{"compound": "methyl-terminated amorphous SiO2 with residual OH (2.8 Si-CH3 and 1.4 OH per nm²), a model of SiOCH", "system": "H2 adsorbed on a full inhibitor layer of butyl(dimethylamino)dimethylsilane (bound by SiMe2(nBu)(NMe2) + H* → SiC6H15* + C2H7N; 0.7 per nm²), 1.45 nm² cell, gas at 10 Pa", "method": "transition-state theory on rev-vdW-DF2//r2SCAN+rVV10", "remark": "r2SCAN+rVV10 missed its lab check on layers' densities and losses; one patch of a glass that a learned potential made; the slab may have a lower form", "log10 of the equilibrium fractional coverage by the intact molecule, ignoring reactions (250 °C)": -5.9}
{"compound": "amorphous Si3N4 with 4.3×10¹⁴ cm⁻² NH2 and 4.3×10¹⁴ cm⁻² NH", "system": "RuO4 adsorbed on a full inhibitor layer of butylamine (bound by BuNH2 → C4H11N*; 1.7 per nm²), 1.16 nm² cell, gas at 10 Pa", "method": "transition-state theory on r2SCAN+rVV10", "remark": "not checked against measurements; one patch of a glass that a learned potential made; the adsorbed precursor is ionized, so this holds only at about one per cell; the slab has a lower form; with estimated vibrations", "log10 of the equilibrium fractional coverage by the intact molecule, ignoring reactions (250 °C)": -0.3}
{"compound": "Ru(0001), with a full layer of H in fcc hollows", "system": "MoCl5 adsorbed, 1.01 nm² cell, gas at 10 Pa", "method": "transition-state theory on r2SCAN+rVV10", "remark": "not checked against measurements; another reaction may be faster; crowded by its periodic images; the adsorbed molecule is an ion", "log10 of the equilibrium fractional coverage by the intact molecule, ignoring reactions (250 °C)": -5.6}